Calculated properties

Task: estimate the PBEsol result for LuYO₃ (P3m1, #156).
Answer: me* 0.80 m_0

Q: What does LDA give for ScCuCl₄ (P2/m, #10) (lattice parameters set to CuInCl₄ values) (remark: doubtful)?
A: The me* is 1.87 m_0.